r²SCAN+rVV10 run on pristine tungsten (110) substrate, W atom (in Cl3W; bonded to 3 Cl, and to 4 W of the surface) of the adsorbed product of the step WCl4* → WCl3* + Cl* (earlier: WCl5 dissociates at its bond to Cl), at a coverage of 0.88/nm² (remark: the product may have lower forms) finished: min. W-Cl bond distance = 2.37 Å, distance from W to its farthest bonded Cl neighbor = 2.55 Å, shortest bond length W-W (to the surface) = 2.52 Å, longest bond length W-W (to the surface) = 3.31 Å, height relative to the topmost heavy atom of the surface before adsorption = 2.0 Å